DFT results

| crystal | space group | system | functional | remark | result | experimental value |
|---|---|---|---|---|---|---|
| rhombohedral Ga2Al5As4Bi3 | R3m | keeping the Ga2Al5P4Bi3 lattice | r2SCAN meta-GGA | - | bulk modulus B_0 76 GPa | - |
| orthorhombic LuInS3 | Cmc2_1 | - | r2SCAN+D3(BJ) | - | hole effective mass m_h* harmonically averaged over directions 0.595 m_e; median photon energy of the optical transitions 6.165 eV | - |
| hexagonal Sc3Zr3VBi2 | P-62m | - | PET-OMat-S (machine-learned potential) | - | bulk modulus B_0 76 GPa | - |
| trigonal Ba2PbTe3 | P-3m1 | - | DFT (PBEsol) | - | bulk modulus B_0 36 GPa | - |
| cubic SeF6 | Im-3m | at 6 GPa | PET-OMat-S+D3(BJ) (machine-learned potential) | - | atomic volume 13.0 Å^3/atom | - |
| trigonal SrCoPdO6 | P-31m | under uniaxial strain of -1% in the [0001] direction | DFT (PBEsol) | doubtful: two programs disagree under PBEsol | density of states within about 0.4 eV of the Fermi energy 0.689 states/eV per atom; spin polarisation in the vicinity of the Fermi level -18.44 % | - |
| orthorhombic Th4N2Bi2SO | C222 | biaxial ε_∥ = +1%, (100) plane | DFT (PBEsol) | - | calculated lowest direct bandgap 0.148 eV | - |
| PbPtO3 | Cmcm | - | MACE-MPA-0+D3(BJ) (machine-learned potential) | without LO-TO splitting | highest phonon wavenumber at q = 0 (without LO–TO splitting) 530 cm^-1 | - |
| cubic MnAl | Pm-3m | - | r2SCAN meta-GGA | - | unit-cell edge length a 3.036 Å; theoretical density 4.860 g/cc; average nearest-neighbor distance 2.630 Å | a = 2.98 Å (CsCl type); MnAl (τ (L1_0), P4/mmm): density 5.2 g/cm³ |
| tetragonal Ti5CuAl4 | P4/mmm | - | SevenNet-l3i5 (machine-learned potential) | - | formation energy per atom -0.37 eV atom⁻¹ | - |
| orthorhombic ScMo2AlIn3 | Cmmm | Cmmm ordering, 50% unlike pairs | DFT (PBEsol) | - | formation energy per atom -0.05 eV atom⁻¹ | - |
| monoclinic Pt3IrGe4 | C2/m | - | DFT (PBEsol) | - | density of states within about 0.2 eV of the Fermi energy 0.331 states/eV per atom; isotropic shear modulus μ (Hill approximation) 51.09 GPa; E_VRH 139.6 GPa; ν_VRH 0.366; polycrystalline longitudinal sound velocity 4.228 km s⁻¹; polycrystalline transverse sound velocity 1.943 km s⁻¹ | - |
| monoclinic BeSnPSb | Cc | - | HSE06 hybrid DFT | - | Debye characteristic temperature from elastic data 345.5 K | - |
| rhombohedral SrPdBr6 | R-3 | under uniaxial strain of +2% in the [1-100] direction | HSE06 hybrid DFT | - | atomic volume 31.4 Å^3/atom | - |
| Cd2Hg3S2Se3 | Cm | -3.6% biaxial strain in the (100) plane | MACE-MPA-0 (machine-learned potential) | - | atomic volume 28.1 Å^3/atom | - |
| orthorhombic VMnIrCo | Pmmm | - | DFT-LDA | without LO-TO splitting | highest phonon wavenumber at q = 0 (without LO–TO splitting) 256 cm^-1 | - |